LDA run on LaCuNiGe2 [I-4m2] finished: D(E) averaged from about 0.2 eV below to about 0.2 eV above EF = 0.452 states/eV per atom
OFR2 run on Co2AgSn4 [R-3m] finished: D(E) averaged from about 0.2 eV below to about 0.2 eV above EF = 0.541 states/eV per atom